| crystal | system | theory | remark | coadsorption energy of the two molecules before reaction (negative = bound) [eV] | ΔE$_{rxn}$ (separated reactants → separated products) [eV] | ΔE$_{rxn}$ (separated reactants → separated products, most favourable site found) [eV] |
|---|---|---|---|---|---|---|
| a-InGaZnO$_{4}$ with 6.9 OH/nm² | etch step *Ga + *OH + HF(g) + NH3(g) → *Ga-F + H2O(g) + NH3(g) (HF turning OH into H2O, with NH3 as the proton's relay, with its F going to Ga), 1.16 nm² surface cell | rev-vdW-DF2//r2SCAN+rVV10 | not checked against measurements; one patch of a glass that a learned potential made; the surface is metastable, as it has a lower form | -1.54 | -0.36 | -0.35 |